DFT results

| Compound | Space group | Theory | Result |
|---|---|---|---|
| BaSrSbVO6 | Pm, No. 6 | DFT (PBEsol) | average distance d_avg from Ba to the 7 nearest atoms 2.702 Å; average distance d_avg from Sr to the 7 nearest atoms 2.596 Å |
| Ba2SbVO6 | Pm, No. 6 | DFT (PBEsol) | average distance d_avg from Ba to the 7 nearest atoms 2.721 Å |